formula	case	functional	remark	result
SiC (4H polytype, (0001) surface, each top Si singly H-terminated)	etch step (*C)3Si• + FNO(g) → (*C)3SiF + NO(g) (the dangling bond taking F from FNO), 0.98 nm² cell	RPBE//r2SCAN+rVV10	r2SCAN+rVV10 missed its lab check on barriers; no saddle was found; on the hexagonally stacked one of this polytype's two terraces; semilocal DFT tends to lower or remove radicals' barriers	overall barrier (largest rise from any state to a later one, desorption included) 0.00 eV
B in-diffusion at the Mo/Si-terminated tetragonal MoSi2(110) surface	1.9 B atoms/nm², from its most stable site up to 2.15 Å deep to that 2.15 to 4.3 Å deep	r2SCAN+rVV10 on rescaled rev-vdW-DF2 geometries	not checked against measurements; metastable, as a structure with a displaced host atom lies lower; the saddle leads to a state with a displaced host atom	overall barrier (without zero-point energy) 2.08 eV
OH-terminated anatase TiO2(001) with 4.7 terminal OH groups per nm²	reaction O-H* + O-Ti(OiPr)3* → (O)2Ti(OiPr)2* + iPrOH (later ligand exchange; following O-H* + Ti(OiPr)4 → O-Ti(OiPr)3* + iPrOH; the grafted Ti is bonded to one O and one OH of the surface), 1.28 nm² cell	HSE06-D3(BJ)//r2SCAN+rVV10	r2SCAN+rVV10 missed its lab check on barriers; the path ends above the lowest product, and the step's own rise may be far lower	overall barrier (largest rise from any state to a later one, desorption included) 1.45 eV
boron ingress at the θ-CuAl2(001) surface with Al termination	1.4 B atoms/nm², from its most stable site up to 2.15 Å deep to that 2.15 to 5 Å deep	r2SCAN+rVV10 on rescaled rev-vdW-DF2 geometries	not checked against measurements	overall barrier (without zero-point energy) 0.38 eV
α-cristobalite SiO2 cut along the (101) plane and hydroxylated to 4.9 Q³ Si–OH groups per nm²	etch step (*O)3Si(NH2) + HF(g) + H2O(g) → (*O)2SiF(NH2) + *OH + H2O(g) (HF breaking the Si-O back bond, with H2O as the proton's relay), 1.63 nm² cell	HSE06-D3(BJ)//r2SCAN+rVV10 with a ωB97M-V cluster correction	r2SCAN+rVV10 missed its lab check on barriers; a better way to the gas may need less; a proton is already shared or passed in the adsorbed state; other bonds change too	overall barrier (largest rise from any state to a later one, desorption included) 1.77 eV
hydroxylated wurtzite ZnO(10-10), with 3.0 terminal OH, 3.0 bridging OH and 3.0 H2O per nm²	etch step *Zn + *OH + HI(g) → *Zn-I + H2O(g) (HI turning OH into H2O), 1.34 nm² cell	HSE06-D3(BJ)//r2SCAN+rVV10	not checked against measurements; no saddle was found; the barrier from the intact adsorbed state is unknown	overall barrier (largest rise from any state to a later one, desorption included) 0.01 eV
inward migration of N at the RuAl(100) surface with Al termination	the most weakly bound atom of an adsorbed layer of 5.6 N atoms/nm² (4 per cell), with the others left on the surface, from its most stable site on the surface to that up to 2.15 Å deep	rev-vdW-DF2	not checked against measurements; the saddle leads to a state with another adatom moved	overall barrier (without zero-point energy) 1.65 eV; zero-point correction to the barrier -0.02 eV
indiffusion of atomic hydrogen at the silicon/titanium-terminated Ti5Si3(0001) surface	2.1 H atoms/nm², from its most stable site up to 2.15 Å deep to that 2.15 to 4.3 Å deep	rev-vdW-DF2	not checked against measurements	overall barrier (without zero-point energy) 0.37 eV; zero-point correction to the barrier 0.05 eV; rate prefactor (300 °C) 6.9e+12 s⁻¹
inward migration of H at the TaSi2(10-12) surface with Si termination	the most weakly bound atom of an adsorbed layer of 9.8 H atoms/nm² (10 per cell), with the others left on the surface, from its most stable site on the surface to that up to 2.15 Å deep	RPBE on rescaled rev-vdW-DF2 geometries	not checked against measurements; metastable, as a structure with another adatom moved lies lower	overall barrier (without zero-point energy) 1.18 eV
hydroxylated α-Al2O3(0001) surface (15.3 bridging OH nm⁻²)	reaction O-H* + Co(iPr-amd)2 → O-Co(iPr-amd)* + HiPr-amd (first ligand exchange; iPr-amd = N,N'-diisopropylacetamidinato), 1.37 nm² cell	RPBE//r2SCAN+rVV10	r2SCAN+rVV10 missed its lab check on barriers; the path ends above the lowest product, and the step's own rise may be far lower	overall barrier (largest rise from any state to a later one, desorption included) 3.10 eV
Ni(111) with 1.2×10¹⁴ Cl/cm² on its terrace	etch step *Ni + *Cl → NiCl(g) (the Ni is an adatom, and takes Cl from the terrace), 0.83 nm² cell	r2SCAN+rVV10	not checked against measurements; a higher saddle may lie on the way; the open-shell product is less sure	overall barrier (largest rise from any state to a later one, desorption included) 3.62 eV
hydroxylated monoclinic ZrO2(001), with 7.5 bridging OH per nm²	reaction O-H* + O-Ta(NMe2)4* → (O)2Ta(NMe2)3* + HNMe2 (later ligand exchange; following O-H* + Ta(NMe2)5 → O-Ta(NMe2)4* + HNMe2; the grafted Ta is bonded to two O of the surface), 1.07 nm² cell	rev-vdW-DF2//r2SCAN+rVV10	r2SCAN+rVV10 missed its lab check on barriers; other bonds change too	overall barrier (largest rise from any state to a later one, desorption included) 0.53 eV
hydroxylated bixbyite-type In2O3(111), 3.4 bridging OH/nm²	etch step *In + *OH + HF(g) → *In-F + H2O(g) (HF turning OH into H2O), 1.78 nm² cell	RPBE//r2SCAN+rVV10	not checked against measurements; a higher saddle may lie on the way; includes a rearrangement after desorption; no saddle was found; the barrier from the intact adsorbed state is unknown	overall barrier (largest rise from any state to a later one, desorption included) 0.28 eV
β-Si3N4(0001) (F: 6.0 nm⁻², NH: 6.0 nm⁻²)	etch step (*N)2(*NH)SiF + HF(g) + NH3(g) → (*N)(*NH)SiF2 + *NH + NH3(g) (HF breaking the Si-N back bond (to *N), with NH3 as the proton's relay), 1.50 nm² cell	HSE06-D3(BJ)//r2SCAN+rVV10	r2SCAN+rVV10 missed its lab check on barriers; a better way to the gas may need less	overall barrier (largest rise from any state to a later one, desorption included) 1.33 eV
inward transport of hydrogen atoms at the (111)-oriented palladium surface	the most weakly bound atom of an adsorbed layer of 15.1 H atoms/nm² (9 per cell), with the others left on the surface, from its most stable site on the surface to that up to 2.15 Å deep	rev-vdW-DF2	not checked against measurements	overall barrier (without zero-point energy) 0.49 eV; zero-point correction to the barrier 0.01 eV; rate prefactor (300 °C) 9.1e+12 s⁻¹
amorphous HfOF2	ligand transfer F* + SiHCl(CH3)2 → Cl* + SiHF(CH3)2, which hands Cl to a top Hf atom (originally bonded to 6 F), 1.39 nm² cell	ωB97M-V//r2SCAN+rVV10	r2SCAN+rVV10 missed its lab check on barriers; a higher saddle may lie on the way; a more strongly bound state lies off this path; one site of one small amorphous model; the barrier may be largely the molecule's release from another site	overall barrier (largest rise from any state to a later one, desorption included) 1.04 eV
outward F diffusion at CoSi2(110) (Co/Si termination)	the most weakly bound atom of an adsorbed layer of 4.9 F atoms/nm² (4 per cell), with the others left on the surface, from its most stable site 2.15 to 4.3 Å deep to that up to 2.15 Å deep	rev-vdW-DF2	not checked against measurements; metastable, as a structure with another adatom moved lies lower	overall barrier (without zero-point energy) 0.78 eV; zero-point correction to the barrier -0.02 eV; rate prefactor (300 °C) 6e+12 s⁻¹
diffusion of subsurface F toward the Nb(110) surface	1.6 F atoms/nm², from its most stable site 2.15 to 4.3 Å deep to that up to 2.15 Å deep	r2SCAN+rVV10 on rescaled rev-vdW-DF2 geometries	not checked against measurements	overall barrier (without zero-point energy) 0.83 eV
bare (100) facet of ZrN	etch step *Zr + *NH2 + HCl(g) → *Zr-Cl + NH3(g) (HCl turning NH2 into NH3; once the site has reacted with 2 HCl), 1.36 nm² cell	r2SCAN+rVV10	not checked against measurements; a barrierless path may exist; a better way to the gas may need less; a higher saddle may lie on the way; the saddle covers only a later part of the step	overall barrier (largest rise from any state to a later one, desorption included) 1.54 eV
clean (010)-oriented β-Ga2O3 surface	etch step *Ga + *OH + HBr(g) → *Ga-Br + H2O(g) (HBr turning OH into H2O; once the site has reacted with 1 HBr), 1.37 nm² cell	r2SCAN+rVV10	not checked against measurements; a barrierless path may exist; a higher saddle may lie on the way; includes a rearrangement after desorption; the barrier may be largely the molecule's release from another site; the surface is metastable, as it has a lower form	overall barrier (largest rise from any state to a later one, desorption included) 1.37 eV
Re(0001) with 8.6×10¹⁴ F/cm² on its terrace	etch step *ReF4 + *F → ReF5(g) (the Re is an adatom, and takes F from the terrace), 1.05 nm² cell	RPBE//r2SCAN+rVV10	not checked against measurements; the open-shell product is less sure; the reference surface relaxed to a lower form; the surface rearranged as it relaxed	overall barrier (largest rise from any state to a later one, desorption included) 1.13 eV
diffusion of subsurface H toward the Cu(100) surface	the most weakly bound atom of an adsorbed layer of 15.4 H atoms/nm² (9 per cell), with the others left on the surface, from its most stable site up to 2.15 Å deep to that on the surface	BEEF-vdW on rescaled rev-vdW-DF2 geometries	not checked against measurements; a host atom moved far off its site; metastable, as a structure with another adatom moved lies lower; the saddle leads to a state with another adatom moved	overall barrier (without zero-point energy) 0.41 eV
diffusion of subsurface B toward the Rh(100) surface	1.7 B atoms/nm², from its most stable site 2.15 to 4.3 Å deep to that up to 2.15 Å deep	BEEF-vdW on rescaled rev-vdW-DF2 geometries	not checked against measurements	overall barrier (without zero-point energy) 1.83 eV
ScF3(100) at its fivefold site	ligand transfer F* + HBr → Br* + HF, which hands Br to a top Sc atom (originally bonded to 5 F), 1.62 nm² cell	RPBE//r2SCAN+rVV10	r2SCAN+rVV10 missed its lab check on barriers; a higher saddle may lie on the way; a lower path may exist; a more strongly bound state lies off this path; the saddle covers only a later part of the step; the saddle may be that of another motion	overall barrier (largest rise from any state to a later one, desorption included) 0.70 eV